Computed values

monoclinic Mg7In5 in #12 / r²SCAN / shear modulus 11.7 GPa / Young's modulus of elasticity 32.3 GPa / Poisson's ratio ν 0.38 / density 4.46 g cm⁻³ / bulk modulus (K) 44.2 GPa / AU 0.70
monoclinic MnCrI4 in #12 / r2SCAN+U+rVV10 / E_f -0.7 eV per atom